First-principles data

Formula & Case & Method & Remark & Result \\
\hline
the gas-phase silylation MoOCl3 + SiH4 → MoO(SiH3)Cl2 + HCl & - & ωB97M-V//ωB97X-D3(BJ) & not checked against measurements & ΔH$_r$(T = 298 K) 55.1 kJ/mol; Gibbs free energy of reaction at 100 °C and 1 bar 54.3 kJ/mol; Gibbs free energy of reaction at 200 °C and 1 bar 53.8 kJ/mol; Gibbs free energy of reaction at 300 °C and 1 bar 53.1 kJ/mol; Gibbs free energy of reaction at 400 °C and 1 bar 52.3 kJ/mol \\
gas-phase reaction MoOCl4 + Si(NH2)(OSiH3)3 → Mo(OSi(OSiH3)3)(NH2)Cl4 & second reactant: a molecular model of an amino group on oxide; surface modeled: silicon oxynitride & ωB97M-V//ωB97X-D3(BJ) & not checked against measurements & ΔH$_r$(T = 298 K) -6.7 kJ/mol; Gibbs free energy of reaction at 100 °C and 1 bar 72.0 kJ/mol; Gibbs free energy of reaction at 200 °C and 1 bar 93.3 kJ/mol; Gibbs free energy of reaction at 300 °C and 1 bar 114.6 kJ/mol; Gibbs free energy of reaction at 400 °C and 1 bar 135.7 kJ/mol \\
gas-phase reaction Te(NiPr2)2 → TeH(NiPr2) + iPrN=CMe2 & - & CCSD(T)//PBE0-D3(BJ) & not checked against measurements & 298 K reaction enthalpy 43.8 kJ/mol \\
gas-phase reaction LaH3 + H2O → LaH2(OH) + H2 & - & CCSD(T)//PBE0-D3(BJ) & not checked against measurements & 298 K reaction enthalpy -184.2 kJ/mol \\
the gas-phase insertion TiI4 + SiH2 → Ti(SiH2I)I3 & - & PBE0-D3(BJ)//ωB97X-D3(BJ) & the same calculation in ωB97M-V missed its lab check on transition metals' reaction enthalpies & ΔH$_r$(T = 298 K) -178.4 kJ/mol \\
gas-phase reaction Ru(chd)(CO)2 + Si(OH)(CH3)(OSiH3)2 → RuH(OSi(CH3)(OSiH3)2)(chd)(CO)2 & second reactant: a molecular model of a silanol beside a methyl; surface modeled: a low-k organosilicate; chd: 1,3-cyclohexadiene & r2SCAN-D4//ωB97X-D3(BJ) & not checked against measurements; the new group bends back onto the metal, which a surface may not allow & ΔH$_r$(T = 298 K) -56.6 kJ/mol \\
gas-phase reaction SiI3OC(CH3)(CHC(CH3)(O)) → CH3C(O)CHCCH2 + SiI3OH & - & ωB97M-V//PBE0-D3(BJ) & not checked against measurements & ΔH$_r$(T = 298 K) 134.6 kJ/mol \\
gas-phase reaction ZnI2 + H2S → ZnI(SH) + HI & - & ωB97M-V//PBE0-D3(BJ) & not checked against measurements & 298 K reaction enthalpy 55.3 kJ/mol; Gibbs free energy of reaction at 298 K and 1 bar 51 kJ/mol; Gibbs free energy of reaction at 500 K and 1 bar 48 kJ/mol; Gibbs free energy of reaction at 700 K and 1 bar 44 kJ/mol \\